| Crystal | Symmetry | System | Functional | Remark | Result |
|---|---|---|---|---|---|
| InAuS<sub>2</sub> | P6<sub>3</sub>/mmc, #194 | 600 K | r2SCAN meta-GGA | - | lattice thermal conductivity 3.7 W/(m K); isotopically pure lattice thermal conductivity 3.7 W/(m K); lattice thermal conductivity in 100 nm grains 2.6 W/(m K); lattice thermal diffusivity 2.2 mm²/s; isochoric heat capacity 1.70 MJ/(m³ K); heat capacity weighted anharmonic linewidth percent of frequency 3.9 |
| cementite-type Pd<sub>3</sub>Si | - | 600 K | r2SCAN meta-GGA | metallic, and in good metals electrons carry most of the heat; by r2SCAN, their part is 30 W/(m K) at 300 K; the lattice part leaves out scattering by electrons, so may be too high | lattice thermal conductivity (a) 1.3 W/(m K); lattice thermal conductivity (b) 1.7 W/(m K); lattice thermal conductivity (c) 1.3 W/(m K) |
| Ca2MnN3 | P-1 | at 600 K | r2SCAN meta-GGA | - | lattice thermal conductivity (a) 1.6 W/(m K); lattice thermal conductivity (b) 2.5 W/(m K); lattice thermal conductivity (c) 2.6 W/(m K) |
| RuCa<sub>2</sub>SbO<sub>6</sub> | P2<sub>1</sub>/c, #14 | 600 K | r2SCAN meta-GGA | - | lattice thermal conductivity (a) 3.3 W/(m K); lattice thermal conductivity (b) 3.4 W/(m K); lattice thermal conductivity (c) 3.1 W/(m K) |